| Compound | Space group | Case | experiment | Method | Remark | Result |
|---|---|---|---|---|---|---|
| a-Si3N4 (NH2 areal density = 4.3 nm⁻², NH areal density = 4.3 nm⁻²) | - | etch step (*N)2SiF2 + HCl(g) → (*N)SiClF2 + *NH (HCl breaking the Si-N back bond; once the site has reacted with 1 HF), site: Si, initial bonds: F 1.59 Å, F 1.61 Å, N 1.73 Å, N 1.75 Å, bond broken: 1.73 Å, cell area: 1.16 nm² | - | RPBE//r²SCAN+rVV10 | not checked against measurements; one patch of a glass that a learned potential made; one site of one small amorphous model; other bonds change too; the surface is metastable, as it has a lower form | reaction energy ΔE at the best site identified (product minus isolated reactants) -0.47 eV |
| a-GeO2 | - | reaction Ge-O + H2O → Ge-OH + H-O of one molecule with one Ge-O bond, representative scissile bond of 1.75 Å, attacked Ge center 4-fold coordinated by O, departing O 2-fold by Ge with a bond angle of 122° | - | r²SCAN+rVV10 | a learned potential made the glass; other bonds change too | ΔZPE of the pre-reaction complex (vs. free molecule + bare glass) 0.15 eV |
| C54 TiSi2 | - | Ir on the Ti site (Ir_Ti) | - | DFT (PBEsol) | not checked against measurements | P_min, lowest principal value of the elastic dipole tensor Pij (P > 0 for expansion) -5.7 eV; middle principal value of the elastic dipole tensor Pij (positive = expands the crystal) -4.7 eV; largest principal value of the elastic dipole tensor (positive for lattice expansion) -3.1 eV |
| Ni(Me-amd) adsorbed on Al/Ni-terminated NiAl(110) precovered with 4.9 CN per nm² | - | 1.64 nm² cell, Me-amd: N,N'-dimethylacetamidinate | - | r²SCAN+rVV10//rev-vdW-DF2 | the same calculation in rev-vdW-DF2 missed its lab check on clean surfaces | formation energy referenced to solid Ni and gas-phase CH4, NH3 and H2 3.75 eV |
| zinc-blende ZnSe | F-43m | As on Zn's site | ZnSe (F-43m): defect level above the valence band 110 meV (for As, acceptor, approximate value) | G0W0@r²SCAN + r²SCAN relaxation energies | the host's gap may be too narrow; not converged with the cell's size; not checked against measurements | (0/+) level relative to the valence band maximum 1.92 eV; (-/0) level relative to the valence band maximum 2.37 eV |
| CH3NCH* on Al-terminated θ-CuAl2(001) | - | - | - | RPBE//rev-vdW-DF2 | the same calculation in rev-vdW-DF2 missed its lab check | formation energy (gas-phase references: CH4, NH3, H2) 2.45 eV |
| polar orthorhombic (Pca21) Hf0.5Zr0.5O2 with Ca on 3.12% of the cation sites and compensating vacancies on 1.56% of the O sites | - | (001) film at -3% biaxial strain, one quasi-random Zr16Hf15CaO63 cell, single domain, axis 1 the long one and 3 along the polarization as counted from fluorite | - | DFT-LDA | not checked against measurements; functionals disagree widely | piezoelectric tensor component e33 -0.66 C/m2 |
| (100)-oriented Si slab with a 2×1 reconstruction and every dimer atom singly terminated by H | - | recoil ejection of H from the surface, kick 25° from the outward normal at a random open azimuth to the H atom, which has 1 H-Si bond to the surface and is outermost, 1.18 nm² cell at 0 K | - | r2SCAN meta-GGA | - | H–Si bond length to the surface before the recoil 1.49 Å; Bader partial charge on the recoil hydrogen atom before it is kicked -0.61 e |
| Hf0.5Zr0.5O2:Sn (polar orthorhombic, Pca2_1) with Sn on 6.25% of cation sites and 1.56% of O sites vacant, the vacancies uncompensated | - | zero external stress, random alloy modelled by one Hf15Zr15Sn2O63 SQS | - | DFT-LDA | not checked against measurements | BH 212 GPa; Hill-averaged shear modulus 107 GPa |
| amorphous oxide with a metal composition of In:Ga:Zn = 10:1:1 | - | In atom (bonded to 6 O; 2.72 Å from the defect) at interstitial H (charge -1; as a hydroxyl; nearest metals In at 2.6 Å, Zn at 2.6 Å, In at 2.7 Å, In at 2.8 Å and Zn at 2.9 Å) | - | HSE06 on r²SCAN geometries | such values missed their lab check, which had only other elements; a learned potential made the glass; it may ionize in a larger cell; metals trap two of the electrons, and in HSE06 such forms are almost never as stable as charge +1 | indium-115 quadrupolar coupling C_Q 191 MHz |
| OH-terminated amorphous HfO2 (6.7 OH nm⁻²) | - | O atom (bonded to H and O; accepting an H bond from O, donating an H bond to O) of intact adsorbed H2O2, surface concentration Γ = 0.84 nm⁻² | - | r²SCAN ΔSCF on r²SCAN+rVV10 geometries | its lab check passed, but had no case like this; one small patch, and a learned potential made the glass; less sure, as electrons probably drifted into a level that the hole pulls down | O 1s XPS binding energy referred to the vacuum level of the surface before adsorption and calibrated to a single measured peak 537.92 eV; binding energy offset of the oxygen 1s photoemission peak from the substrate's own peak 3.57 eV; screening component of the substrate-referenced oxygen 1s binding-energy shift 1.19 eV |
| the gas-phase dissociative electron attachment e⁻ + TaCl4(NC4H8) → TaCl3(NC4H8)⁻ + Cl | - | ligand: pyrrolidino | - | B2GP-PLYP-D3(BJ)//ωB97X-D3(BJ) | not checked against measurements; a ground state's spin is unsure | 0 K thermochemical limit for the reaction 3.13 eV |
| surface-bound AlH2Cl on aluminum-terminated RuAl(100) | - | - | - | rev-vdW-DF2 | - | ΔZPVE on adsorption 0.09 eV; Bader charge on the adsorbate (net) -0.43 e; adsorbate-induced work function change, one adsorbate per 1.07 nm² 0.68 eV; maximum harmonic vibrational wavenumber of the adsorbate 1356 cm⁻¹ |
| gas-phase addition reaction Rh[MeC(NMe)2](CO)2 + HCl → RhH[MeC(NMe)2]Cl(CO)2 | - | Me-amd: N,N'-dimethylacetamidinate | - | ωB97X-D3(BJ) | a species has a lower, rearranged form; the path may end in a higher isomer of the product | molar reaction entropy ΔrS at T = 298 K and p = 1 bar -162.6 J/(mol K); ΔZPVE from reactants to products 10.8 kJ/mol |
| cubic BAs | F-43m | interstitial Na, charge +1, no free-carrier scattering | - | HSE06 (partly with r²SCAN force constants) + T-matrix and Boltzmann transport | the same calculation in r2SCAN missed its lab check on dopants that give free carriers | defect concentration for a 10% reduction in lattice thermal conductivity at room temperature 4.3e+17 cm^-3; defect concentration for a 50% reduction in lattice thermal conductivity at room temperature 4.8e+18 cm^-3 |
| gas-phase ion-pair formation e⁻ + Ga(OEt)2 → Ga(OEt)⁺ + OEt⁻ + e⁻ | - | - | - | ωB97M-V//ωB97X-D3(BJ) | not checked against measurements | 0 K thermochemical limit for the reaction 8.63 eV |